Simulation summary

## Al2Si2O7 (space group P21/c), H_i
DFT-r2SCAN results
binding energy of one added H atom: -2.76 eV
volume that one added H atom takes up: 3.0 Å³
change of the cell's net moment with one H atom added: 1 μB

## Sc-Ni-Al compound ScNiAl (space group Imma), (100)-oriented surface, treated as non-magnetic
DFT-r2SCAN results
surface energy: 1.76 J/m2

## barium bismuth oxide (Ba3BiO5) (space group Pmn21)
r2SCAN+rVV10 results
bulk modulus: 68 GPa

## zinc tin phosphide (ZnSnP2) (space group P-4m2)
G0W0 with the Wannier-Mott model (from r2SCAN) results
remark: with the binding by the Wannier-Mott model
computed optical gap by G0W0 and the Bethe-Salpeter equation: 1.37 eV
energy of the lowest direct exciton by G0W0 and the Bethe-Salpeter equation: 1.39 eV
observed: ZnSnP2 (I-42d): band gap = 1.66 eV (298 K, direct)

## Ti6C5F (space group P-3m1), (0001) surface
DFT-r2SCAN results
surface energy: 0.01 J/m2

## GeB39P40 (space group P-4)
r2SCAN+rVV10 results
magnetic moment: 0.00 μB/atom

## LiSc2Te4 (space group R-3m)
r2SCAN+rVV10 results
density: 5.16 g/cm³
energy above competing phases: 77 meV/atom
cohesive energy: 4.08 eV/atom
states at Fermi level: 0.34 per eV per atom

## SrLa7GaAl7O24 (space group R3)
DFT-r2SCAN results
density: 6.42 g/cm³
energy above competing phases: 21 meV/atom
cohesive energy: 6.57 eV/atom
states at Fermi level: 0.40 per eV per atom

## LaCu6Ti4Ru4O24 (space group Pmm2)
DFT-r2SCAN results
formation energy: -1.87 eV/atom

## Sc2GeS4 (space group Ima2)
DFT-r2SCAN results
density: 3.23 g/cm³
energy above competing phases: 88 meV/atom
cohesive energy: 4.96 eV/atom

## Zr4SnB2N2 (space group P63mc)
DFT-PBEsol results
density: 7.33 g/cm³
energy above competing phases: 10 meV/atom
states at Fermi level: 0.23 per eV per atom

## sodium magnesium scandium nitride (NaMgSc8N9) (space group R3m), treated as non-magnetic
DFT-r2SCAN results
formation energy: -1.82 eV/atom

## niobium rhenium oxide (NbReO6) (space group R3)
DFT-r2SCAN results
formation energy: -2.18 eV/atom

## Zr10ON10 (space group P3m1)
DFT-r2SCAN results
formation energy: -2.01 eV/atom

## KTaN2 (space group I-42d)
DFT-r2SCAN results
magnetic moment: 0.00 μB/atom

## potassium tantalum molybdenum oxide (KTaMoO6) (space group Cc)
DFT-r2SCAN results
volume: 16.1 Å³/atom

## scandium hafnium nitride (Sc3Hf2N4) (space group C2/m), (31-2)-oriented surface
DFT-r2SCAN results
work function: 2.87 eV

## GaCl2F (space group Ama2)
r2SCAN+rVV10 results
formation energy: -1.79 eV/atom

## Pd-Ga-Al compound Pd4GaAl4 (space group R-3m)
DFT-r2SCAN results
density: 7.33 g/cm³
energy above competing phases: 34 meV/atom
cohesive energy: 4.52 eV/atom
states at Fermi level: 0.23 per eV per atom

## BaLuHO2 (space group Imma)
DFT-r2SCAN results
electronic permittivity by r2SCAN: 4.20

## CuV13Mo14O77 (space group R3)
r2SCAN+rVV10 results
formation energy: -2.09 eV/atom

## lithium nickel molybdenum oxide (Li2Ni2Mo3O12) (space group C2/c)
r2SCAN+U results
volume: 13.3 Å³/atom

## SnTa2O6 (space group C2/c)
DFT-r2SCAN results
computed band gap: 2.45 eV

## defect chalcopyrite mercury thiogallate (space group I-4), (100)-oriented surface
DFT-r2SCAN results
surface energy: 0.46 J/m2